DFT results

PtSn4 (Ccce); N12; DOS within ~0.4 eV of EF 0.347 states/eV per atom
SnGeSi (P-1); DFT (PBEsol); DOS within ~0.4 eV of EF 0.074 states/eV per atom
YLu3Zr2P6 (Amm2); hybrid DFT (HSE06); DOS within ~0.4 eV of EF 0.217 states/eV per atom
Ti6Se5O (P-62m); BEEF-vdW; DOS within ~0.4 eV of EF 0.395 states/eV per atom
TiAlRu2 (C2/m); HISS; DOS within ~0.4 eV of EF 0.406 states/eV per atom
WRuNi2 (Cmmm); DFT (r2SCAN); DOS within ~0.4 eV of EF 0.712 states/eV per atom
LaTi2Ir2 (Fmmm); optPBE-vdW; DOS within ~0.4 eV of EF 0.925 states/eV per atom
ordered In0.25Ga0.25Al0.5Sb0.75As0.25 (Cm); DFT (r2SCAN); DOS within ~0.4 eV of EF 0.447 states/eV per atom; GH 24.73 GPa; E_Hill 65.46 GPa; maximum zone-centre phonon frequency ω_max of the modelled cell 233.9 1/cm; Hill-averaged Poisson ratio 0.324; polycrystalline longitudinal sound velocity 3.975 km s⁻¹
Y4Cu3AgSn2 (Cm); HISS; DOS within ~0.4 eV of EF 0.527 states/eV per atom
CaMgRh2N2 (P4/mmm); DFT-LDA; DOS within ~0.4 eV of EF 0.501 states/eV per atom; maximum zone-centre phonon frequency ω_max of the modelled cell 856.4 1/cm
Ta4Nb4NiPd3 (I4mm), at 1.5 GPa; DFT (r2SCAN); DOS within ~0.4 eV of EF 0.750 states/eV per atom
Ba4Sr6PdPt (C2/m); DFT (PBEsol) (remark: doubtful: it relaxed to a cell whose proportions differ from the given one's by over 8%); DOS within ~0.4 eV of EF 1.024 states/eV per atom; maximum zone-centre phonon frequency ω_max of the modelled cell 144.3 1/cm; ΔE_mix vs. Immm Ba2Sr3Pd and Immm Ba2Sr3Pt -1.087 meV per atom
1T-titanium(IV) selenide (P-3m1); HSE12+SOC; DOS within ~0.4 eV of EF 0.145 states/eV per atom
In2Sn2BiSb (P-4m2); DFT-LDA; DOS within ~0.4 eV of EF 0.467 states/eV per atom
BaCrSO (P21/m); DFT (PBEsol); DOS within ~0.4 eV of EF 0.656 states/eV per atom; maximum zone-centre phonon frequency ω_max of the modelled cell 646.2 1/cm; maximum local spin moment 2.192 Bohr magnetons
Cu4Ni2Sn3Sb3 (R32), +2% biaxial strain in the (11-20) plane; DFT (PBEsol); DOS within ~0.4 eV of EF 0.411 states/eV per atom; half-trace of the in-plane stress tensor (compression negative) 2.702 GPa